HSE06 on r²SCAN geometries predicts that an In atom (bonded to 5 O; 3.35 Å from the defect) at an O vacancy holding one H (charge -1; as H on metal; the missing O was bonded to 3 In; nearest metals In at 1.4 Å, In at 2.1 Å, In at 2.3 Å, Zn at 2.9 Å and Zn at 3.3 Å) in amorphous 4:2:3 indium-gallium-zinc oxide (remark: such values missed their lab check, which had only other elements; a learned potential made the glass; it may ionize in a larger cell; metals trap two of the electrons, and in HSE06 such forms are almost never as stable as charge +1) has a quadrupole coupling constant C_Q of ¹¹⁵In of 134 MHz.

DFT (PBEsol) predicts that the band of the symmetric C-H stretch of CH3 bonded to Ge (one mode per cell) at the reacting site after the step SiH3CH3(g) → SiH3* + CH3* (at neighbouring atoms of two dimers in one row (bare Ge and bare Ge)) on otherwise H-passivated Si(001)-(2×1) surface (2.4 nm² per periodic cell) (remark: not checked against measurements; the product may have lower forms) has an IR intensity per cell with the field normal to the surface of 1.5 km/mol.